Calculated properties

[DFT-r2SCAN] InRuO4 (P2/c): single-crystal elastic constant C46 = 0.8 GPa
[DFT-r2SCAN] Au1 Sr2 Zn1 (P2₁/m): real part of the dielectric constant at a wavelength of 633 nm = -8.7, optical dielectric constant (imaginary part, 633 nm) = 6.8